Calculated properties

| Compound | Symmetry | Method | E_form [eV per atom] |
|---|---|---|---|
| Sr4IrAu | P4/mmm | r²SCAN | -0.39 |